DFT results

- Pd2In (Pnma, no. 62): PBEsol + Boltzmann transport (remark: the same calculation in r2SCAN missed its lab check) electron mean free path at 295 K, as ρλ over the phonon-limited resistivity (along a) 9.34 nm, electron mean free path at 295 K, as ρλ over the phonon-limited resistivity (along b) 10.7 nm, electron mean free path at 295 K, as ρλ over the phonon-limited resistivity (along c) 13.7 nm, current-weighted electron mean free path at 295 K (along a) 11.1 nm, current-weighted electron mean free path at 295 K (along b) 12.5 nm, current-weighted electron mean free path at 295 K (along c) 16.0 nm